crystal	space group	functional	result
AgRbO	I4/mmm	r2SCAN+rVV10	dn_avg/dP 20.38 10⁻³ per GPa; stress-optical constant C_max 19.1 per TPa; maximum acousto-optic figure of merit M2 for longitudinal waves 24.12 10⁻¹⁵ s³/kg; Brillouin figure (n⁷p²/ρv)_max 259.4 10⁻⁹ m² s/kg
ZrGeO4	Cmmm	r²SCAN	E_f -2.65 eV atom⁻¹
Bi3HgCa5	P63/mcm	r2SCAN+rVV10	E_f -0.95 eV atom⁻¹
TiK2H6	P-62m	r2SCAN+rVV10	net magnetic moment μ 0.00 μ_B/atom